[r²SCAN] Ga3PAsSb in Imm2: mh* (harmonic average over directions) = 0.122 m₀
[rev-vdW-DF2] Mo2 Sn1 Te8 W1, nanosheet, ΔL/L0 = +2.25% along the in-plane direction orthogonal to a shortest lattice vector, other dimensions clamped: theoretical energy gap = 0.00 eV
[vdW-DF-cx] monoclinic Cr2 K1 Na1 Se4 in C2/m, ferromagnetic configuration: formation energy per atom = -0.86 eV atom⁻¹
[PBE+D3(BJ)] orthorhombic Mo1 Se4 Ti1 in Pmma, pressure: 1 GPa: a-axis lattice constant = 12.29 Å, unit cell dimension b = 3.316 Å, c-axis length = 5.833 Å, density = 6.420 g/cm³, average nearest-neighbour interatomic distance = 2.524 Å, minimum distance from Ti to its nearest neighbors = 2.524 Å